DFT results

Q: What does DFT (PBE) give for CrCTe (space group Pmn21)?
A: The lattice constant a is 3.394 angstrom, the lattice constant b is 4.706 angstrom, the unit-cell edge length c is 5.789 angstrom, the calculated density is 6.883 g/cm3, the average nearest-neighbor distance is 2.089 angstrom and the shortest C nearest-neighbour distance is 2.044 angstrom.

Task: estimate the PBE+rVV10L result for B2 NiGa (space group Pm-3m).
Answer: density of states within about 0.2 eV of the Fermi energy 0.443 states/eV per atom and mean Fermi velocity ⟨vF⟩ 6.846 10⁵ m/s